Relaxed structures from a DFT study of Cl on C's site next to P on Si's site in SiC (P63mc); 4H polytype

They can include metastable forms, forms that only their symmetry keeps from distorting, and reference structures, such as a clean host or a free molecule. Many lattices were held, and may come from another functional. Learned potentials proposed many of the starting structures, and made any amorphous part.

A supercell with the defect (47 C, 1 Cl, 1 P and 47 Si atoms), relaxed in r2SCAN:
96
Lattice="9.2337 5.3311 0 -9.2337 5.3311 0 0 5.3311 10.0772" pbc="T T T"
Si 1.54 2.67 0.012
Si -6.114 5.318 0.006
Si -3.036 5.333 0.032
Si -0.038 5.333 0.031
Si 3.04 5.318 0.008
Si -4.641 7.971 0.002
Si -1.538 7.991 0.01
Si 1.567 7.973 0.002
Si 4.615 7.999 0.012
Si 5.898 5.175 0.115
Si 0.256 10.511 0.114
Si -1.537 3.313 0.239
C -1.541 2.631 1.948
C 1.535 2.664 1.895
C -6.153 5.331 1.891
C 3.077 5.328 1.891
C 6.135 5.316 1.919
C -3.114 5.358 1.914
C 0.034 5.359 1.911
C -4.634 8 1.883
C -1.539 7.995 1.89
C 1.555 8.001 1.883
C 4.62 7.993 1.893
C 0.022 10.647 1.918
Si 0.003 1.773 2.532
Si -4.617 4.449 2.527
Si 4.587 4.427 2.542
Si -1.54 4.464 2.453
Si 1.542 4.45 2.528
Si -6.158 7.101 2.526
Si -3.101 7.115 2.516
Si 0.024 7.117 2.518
Si 3.08 7.101 2.524
Si 6.154 7.105 2.534
Si -1.537 9.766 2.526
Si 1.57 9.759 2.543
C -1.537 4.423 4.37
C 1.543 4.436 4.408
C -6.16 7.102 4.418
C -3.104 7.129 4.386
C 0.028 7.129 4.388
C 3.083 7.102 4.417
C 6.15 7.1 4.421
C -4.625 9.77 4.425
C -1.537 9.779 4.4
C 1.549 9.771 4.426
C 4.615 9.766 4.407
C 0.006 12.432 4.421
Si -3.053 5.342 4.987
Si -0.022 5.342 4.988
Si 3.069 5.33 5.039
Si -7.697 7.999 5.036
Si -4.625 7.994 5.03
Si -1.539 7.975 5.002
Si 1.548 7.994 5.032
Si 4.62 7.998 5.036
Si 7.696 8.004 5.012
Si -3.077 10.658 5.036
Si 0.001 10.658 5.037
Si 3.089 10.661 5.039
P -1.541 6.225 6.737
C 0.021 5.322 6.912
C -4.618 7.992 6.923
C -1.537 8.025 6.917
C 1.541 7.992 6.923
C 4.62 8.001 6.928
C -6.161 10.661 6.93
C -3.074 10.655 6.923
C -0.002 10.656 6.923
C 3.083 10.662 6.929
C 6.134 10.652 6.91
C -1.538 13.338 6.915
C 1.536 13.333 6.929
Si 1.542 6.225 7.558
Si -6.156 8.885 7.558
Si -3.09 8.883 7.563
Si 0.012 8.884 7.564
Si 3.078 8.885 7.559
Si 6.158 8.881 7.554
Si -4.613 11.55 7.56
Si -1.539 11.558 7.551
Si 1.535 11.551 7.561
Si 4.613 11.556 7.558
Si -0.004 14.214 7.554
C -3.134 8.892 9.431
C 0.059 8.897 9.429
C -1.537 11.589 9.431
Cl -1.541 6.214 9.476
C 1.562 6.22 9.458
C -6.149 8.882 9.452
C 3.071 8.881 9.452
C 6.144 8.858 9.455
C -4.606 11.55 9.451
C 1.53 11.554 9.454
C 4.594 11.551 9.458
C 0.013 14.192 9.455

A supercell with the defect (47 C, 1 Cl, 1 P and 47 Si atoms), relaxed in HSE06:
96
Lattice="9.2337 5.3311 0 -9.2337 5.3311 0 0 5.3311 10.0772" pbc="T T T"
Si 1.54 2.67 0.012
Si -6.114 5.318 0.005
Si -3.037 5.334 0.032
Si -0.036 5.335 0.03
Si 3.039 5.319 0.007
Si -4.641 7.971 0.001
Si -1.538 7.99 0.01
Si 1.567 7.973 0.001
Si 4.615 8 0.011
Si 5.898 5.175 0.115
Si 0.256 10.511 0.114
Si -1.537 3.313 0.239
C -1.541 2.632 1.95
C 1.535 2.664 1.895
C -6.154 5.33 1.89
C 3.077 5.328 1.891
C 6.134 5.316 1.92
C -3.113 5.357 1.914
C 0.034 5.358 1.912
C -4.634 8 1.883
C -1.538 7.995 1.89
C 1.554 8.002 1.883
C 4.619 7.993 1.893
C 0.022 10.647 1.919
Si 0.003 1.774 2.533
Si -4.617 4.448 2.526
Si 1.542 4.449 2.527
Si 4.587 4.426 2.543
Si -1.54 4.464 2.457
Si -6.158 7.101 2.526
Si -3.1 7.114 2.516
Si 0.024 7.117 2.518
Si 3.08 7.1 2.524
Si 6.153 7.105 2.535
Si -1.537 9.766 2.525
Si 1.57 9.759 2.544
C -1.537 4.424 4.372
C 1.544 4.435 4.408
C -6.16 7.102 4.417
C -3.104 7.128 4.388
C 0.028 7.128 4.39
C 3.083 7.102 4.417
C 6.15 7.1 4.421
C -4.625 9.77 4.426
C -1.537 9.78 4.4
C 1.549 9.771 4.427
C 4.614 9.765 4.406
C 0.007 12.432 4.421
Si -3.056 5.341 4.986
Si -0.02 5.341 4.987
Si 3.069 5.329 5.039
Si -7.696 7.998 5.036
Si -4.625 7.994 5.031
Si -1.538 7.978 5.001
Si 1.548 7.994 5.032
Si 4.619 7.998 5.036
Si 7.695 8.004 5.012
Si -3.077 10.658 5.036
Si 0.001 10.658 5.036
Si 3.089 10.66 5.039
P -1.541 6.225 6.739
C 0.02 5.323 6.911
C -4.618 7.992 6.923
C -1.537 8.024 6.916
C 1.541 7.992 6.923
C 4.62 8.001 6.928
C -6.161 10.661 6.93
C -3.074 10.655 6.923
C -0.002 10.656 6.923
C 3.083 10.662 6.929
C 6.135 10.653 6.91
C -1.538 13.338 6.916
C 1.536 13.333 6.929
Si 1.541 6.225 7.557
Si -6.156 8.885 7.558
Si -3.09 8.883 7.563
Si 0.012 8.884 7.564
Si 3.078 8.885 7.558
Si 6.158 8.881 7.553
Si -4.613 11.55 7.56
Si -1.539 11.558 7.552
Si 1.535 11.551 7.561
Si 4.613 11.556 7.557
Si -0.004 14.214 7.553
C -3.135 8.893 9.431
C 0.06 8.898 9.43
C -1.537 11.588 9.432
Cl -1.541 6.211 9.478
C 1.563 6.22 9.458
C -6.15 8.883 9.452
C 3.072 8.882 9.451
C 6.144 8.857 9.455
C -4.606 11.551 9.451
C 1.531 11.555 9.453
C 4.593 11.551 9.457
C 0.013 14.192 9.455

A supercell with the defect (47 C, 1 Cl, 1 P and 47 Si atoms), relaxed in PBEsol:
96
Lattice="9.2337 5.3311 0 -9.2337 5.3311 0 0 5.3311 10.0772" pbc="T T T"
Si 1.547 2.674 0.015
Si 4.594 2.656 0.006
Si -6.128 5.318 0.01
Si 3.054 5.321 0.014
Si -3.072 5.355 0.016
Si -0.001 5.354 0.014
Si -1.54 7.988 0.012
Si 1.569 7.989 0.004
Si 4.609 8.003 0.015
Si 5.827 5.133 0.145
Si 0.301 10.49 0.136
Si -1.532 3.142 0.172
C -1.542 2.66 1.935
C 1.537 2.664 1.896
C -6.15 5.334 1.892
C -3.092 5.344 1.897
C 0.012 5.346 1.896
C 3.07 5.333 1.895
C 6.142 5.327 1.933
C -4.631 7.995 1.885
C -1.539 7.998 1.893
C 1.55 7.997 1.884
C 4.618 7.994 1.895
C 0.015 10.656 1.929
Si 0.003 1.774 2.532
Si -4.615 4.449 2.521
Si 4.588 4.43 2.529
Si -1.54 4.466 2.5
Si 1.541 4.451 2.522
Si -6.154 7.1 2.53
Si -3.097 7.111 2.511
Si 0.019 7.115 2.516
Si 3.075 7.099 2.525
Si 6.153 7.107 2.537
Si -1.536 9.777 2.526
Si 1.568 9.761 2.533
C -1.536 4.423 4.387
C 1.543 4.436 4.405
C -6.161 7.103 4.419
C -3.102 7.124 4.386
C 0.027 7.124 4.39
C 3.084 7.104 4.417
C 6.152 7.103 4.421
C -4.624 9.77 4.421
C -1.535 9.778 4.403
C 1.551 9.771 4.423
C 4.616 9.767 4.403
C 0.005 12.434 4.419
Si -3.063 5.342 4.992
Si -0.011 5.341 4.994
Si 3.071 5.33 5.035
Si -7.696 8 5.035
Si -4.624 7.996 5.028
Si -1.538 7.979 4.999
Si 1.548 7.996 5.029
Si 4.619 7.999 5.035
Si 7.696 7.996 5.02
Si -3.078 10.656 5.032
Si 0.003 10.657 5.032
Si 3.088 10.662 5.036
P -1.541 6.224 6.75
C 0.019 5.324 6.917
C -4.615 7.996 6.923
C -1.536 8.023 6.922
C 1.539 7.995 6.923
C 4.62 8.004 6.926
C -6.163 10.663 6.926
C -3.076 10.658 6.923
C -0.001 10.658 6.923
C 3.085 10.664 6.927
C 6.136 10.652 6.916
C -1.538 13.334 6.918
C 1.537 13.336 6.927
Si 1.542 6.229 7.559
Si -6.155 8.888 7.556
Si -3.088 8.888 7.56
Si 0.013 8.89 7.56
Si 3.077 8.889 7.558
Si 6.159 8.879 7.556
Si -4.618 11.553 7.556
Si -1.539 11.554 7.554
Si 1.539 11.554 7.557
Si 4.613 11.56 7.56
Si -0.004 14.214 7.556
C 6.154 8.844 9.447
C -6.146 8.887 9.447
C -3.121 8.906 9.445
C 0.05 8.912 9.443
C 3.069 8.886 9.448
C -4.619 11.557 9.45
C -1.538 11.565 9.446
C 0.004 14.186 9.45
Cl -1.547 6.231 9.48
C 1.569 6.235 9.453
C 1.538 11.56 9.451
C 4.588 11.569 9.453

A supercell with the defect (47 C, 1 Cl, 1 P and 47 Si atoms), relaxed in RPBE:
96
Lattice="9.2337 5.3311 0 -9.2337 5.3311 0 0 5.3311 10.0772" pbc="T T T"
Si 1.545 2.672 0.014
Si -6.122 5.318 0.008
Si -3.058 5.345 0.022
Si -0.015 5.344 0.021
Si 3.048 5.319 0.01
Si -4.64 7.981 0.003
Si -1.539 7.988 0.012
Si 1.567 7.983 0.003
Si 4.61 8.001 0.014
Si 5.867 5.156 0.128
Si 0.278 10.5 0.124
Si -1.535 3.244 0.212
C -1.542 2.643 1.946
C 1.536 2.664 1.896
C -6.152 5.332 1.891
C -3.102 5.35 1.905
C 3.074 5.33 1.893
C 6.139 5.322 1.927
C 0.023 5.351 1.903
C -4.632 7.997 1.883
C -1.539 7.996 1.892
C 1.551 7.999 1.883
C 4.619 7.993 1.894
C 0.018 10.652 1.925
Si 0.003 1.772 2.534
Si -4.616 4.448 2.524
Si 1.542 4.45 2.525
Si 4.588 4.428 2.535
Si -1.54 4.464 2.48
Si -6.156 7.1 2.528
Si -3.099 7.112 2.513
Si 0.022 7.115 2.517
Si 3.077 7.099 2.524
Si 6.153 7.104 2.537
Si -1.536 9.772 2.526
Si 1.568 9.76 2.536
C -1.537 4.423 4.379
C 1.543 4.436 4.407
C -6.16 7.102 4.418
C -3.103 7.126 4.386
C 0.027 7.126 4.39
C 3.083 7.103 4.417
C 6.151 7.101 4.422
C -4.624 9.77 4.423
C -1.536 9.778 4.402
C 1.55 9.771 4.424
C 4.615 9.766 4.405
C 0.006 12.432 4.421
Si -3.06 5.341 4.989
Si -0.015 5.341 4.991
Si 3.07 5.33 5.036
Si -7.696 7.999 5.036
Si -4.625 7.995 5.028
Si -1.538 7.978 5.001
Si 1.549 7.995 5.03
Si 4.619 7.998 5.035
Si 7.696 7.999 5.016
Si -3.078 10.657 5.034
Si 0.003 10.657 5.034
Si 3.088 10.661 5.037
P -1.541 6.224 6.744
C 0.023 5.321 6.917
C -4.617 7.994 6.923
C -1.537 8.027 6.922
C 1.54 7.994 6.922
C 4.619 8.001 6.927
C -6.161 10.662 6.928
C -3.075 10.657 6.923
C -0.001 10.657 6.923
C 3.084 10.663 6.928
C 6.133 10.65 6.915
C -1.538 13.335 6.916
C 1.537 13.334 6.928
Si 1.543 6.227 7.558
Si -6.155 8.886 7.557
Si -3.09 8.886 7.561
Si 0.013 8.888 7.562
Si 3.077 8.887 7.558
Si 6.158 8.879 7.555
Si -4.616 11.552 7.558
Si -1.539 11.555 7.553
Si 1.537 11.553 7.559
Si 4.612 11.558 7.559
Si -0.004 14.212 7.555
C 6.151 8.849 9.449
C -6.148 8.885 9.449
C -3.131 8.899 9.436
C 0.058 8.904 9.434
C 3.07 8.885 9.449
C -4.613 11.555 9.45
C -1.537 11.575 9.439
Cl -1.544 6.228 9.478
C 1.566 6.229 9.454
C 1.535 11.558 9.452
C 4.591 11.562 9.454
C 0.007 14.187 9.451
